DFT results

AlGaAsSb (space group R3m, #160), neutral point defect V_Al, periodic cell with 28 atoms by DFT-PBE => mean outward shift of the defect site's first shell of neighbours -0.183 Å, largest shift of a host atom 0.413 Å
CaSrSi (space group Pnma, #62), neutral point defect V_Sr, periodic cell with 24 atoms by DFT-r2SCAN => mean outward shift of the defect site's first shell of neighbours -0.039 Å, largest shift of a host atom 0.326 Å
Al₂AsSb (space group R3m, #160), neutral point defect As_Sb, periodic cell with 28 atoms by DFT-r2SCAN => mean outward shift of the defect site's first shell of neighbours -0.144 Å, largest shift of a host atom 0.147 Å
Ga₂S₂Te (space group I4₁md, #109), neutral point defect V_Ga, periodic cell with 30 atoms by DFT-PBE => mean outward shift of the defect site's first shell of neighbours -0.279 Å, largest shift of a host atom 1.142 Å
Zn₄Cd₂Se₃Te₃ (space group P3m1, #156), neutral point defect V_Zn (site 2 of 4), periodic cell with 36 atoms by DFT-PBEsol => mean outward shift of the defect site's first shell of neighbours -0.217 Å, largest shift of a host atom 0.287 Å
defect chalcopyrite CdAl2Se4 (space group I-4), neutral Al vacancy (site 1 of 2), 35-atom cell by DFT-r2SCAN => mean outward shift of the defect site's first shell of neighbours -0.460 Å, largest shift of a host atom 0.895 Å
Ni₂YB₂C (space group I4/mmm, #139), neutral point defect V_B, periodic cell with 30 atoms by DFT-PBEsol => mean outward shift of the defect site's first shell of neighbours -0.208 Å, largest shift of a host atom 0.208 Å
BiSbSeTe2 (space group P1), neutral Te vacancy (site 3 of 4), 30-atom cell by DFT-PBEsol => mean outward shift of the defect site's first shell of neighbours -0.083 Å, largest shift of a host atom 0.327 Å
NbYC₂ (space group R3̄m, #166), neutral point defect V_C, periodic cell with 28 atoms by DFT-PBE => mean outward shift of the defect site's first shell of neighbours 0.112 Å, largest shift of a host atom 0.200 Å
BeZnS2 (space group P3m1), neutral Be-on-Zn antisite, under -3% of biaxial strain in the (0001) plane, 36-atom cell by DFT-PBE => mean outward shift of the defect site's first shell of neighbours -0.167 Å, largest shift of a host atom 0.198 Å
Al₂SrSi₂ (space group P3̄m1, #164), neutral point defect Sr_Al, periodic cell with 45 atoms by DFT-PBE => mean outward shift of the defect site's first shell of neighbours 0.265 Å, largest shift of a host atom 0.342 Å
delafossite ScCuO₂ (space group R3̄m, #166), neutral point defect V_Cu, periodic cell with 28 atoms by DFT-PBE => mean outward shift of the defect site's first shell of neighbours 0.059 Å, largest shift of a host atom 0.094 Å
SnSiGe₂ (space group Pmm2, #25), neutral point defect Si_Ge (next to 2 Ge and 2 Si), periodic cell with 32 atoms by DFT-PBEsol => mean outward shift of the defect site's first shell of neighbours -0.046 Å, largest shift of a host atom 0.046 Å
AlGaIn₂N₄ (space group I4̄, #82), neutral point defect Al_In (site 2 of 2), periodic cell with 32 atoms by DFT-PBEsol => mean outward shift of the defect site's first shell of neighbours -0.196 Å, largest shift of a host atom 0.198 Å
Ta3B4 (space group Immm), neutral B vacancy (9-fold site), 35-atom cell by DFT-r2SCAN => mean outward shift of the defect site's first shell of neighbours 0.004 Å, largest shift of a host atom 0.040 Å
NbTaLi₂O₆ (space group Amm2, #38), neutral point defect V_Li, periodic cell with 30 atoms by DFT-PBE => mean outward shift of the defect site's first shell of neighbours 0.164 Å, largest shift of a host atom 0.269 Å